Simulation summary

According to MACE-MPA-0 (machine-learned potential), TaPb2LuO6 (R3) (remark: without LO-TO splitting) has a highest zone-center phonon of 708 cm-1.
According to PET-OMat-S (machine-learned potential), Fe4HfY (F-43m) (remark: without LO-TO splitting) has a highest zone-center phonon of 299 cm-1.
At the r²SCAN level, CsRbPtCl6 (F-43m) (at 8 GPa) (remark: without LO-TO splitting) shows a highest zone-center phonon of 374 cm-1.
At the PET-OMat-S+D3(BJ) (machine-learned potential) level, B4N3P (P-6m2) (remark: without LO-TO splitting) shows a highest zone-center phonon of 1633 cm-1.